| Compound | Symmetry | System | Functional | Remark | Result |
|---|---|---|---|---|---|
| OH-terminated amorphous InGaZnO4 (6.9 OH nm⁻²) | - | band of the torsion of OH bonded to Ga (mixed with the skeletal bend at Si bonded to four O; Ga-O stretch of O bonded to Ga and Si; 2 modes per cell) at the reacting site after the step O-H* + Si(OEt)4 → O-Si(OEt)3* + EtOH, cell area 1.2 nm² | PBEsol | such values missed their lab check in r2SCAN+rVV10; one small patch, and a learned potential made the glass; the product may have lower forms | harmonic band position averaged over modes with intensities as weights 602 cm^-1 |
| CuAu-ordered GaAlAs2 | P-4m2 | interstitial Mn, an ordered alloy | DD-RSH-CAM | - | d_min(Mn–As), q = +2 2.54 Å; d_min(Mn–As), q = +1 2.50 Å; d_min(Mn–As), q = 0 2.54 Å |